Simulation summary

| Crystal | Space group | Method | Result |
|---|---|---|---|
| Ra2TeSe2 | I4/mmm | r2SCAN+rVV10 | formation energy -1.8 eV per atom |
| Sr2Ge2Si | C2/m | r2SCAN meta-GGA | calculated band gap 0.0 eV |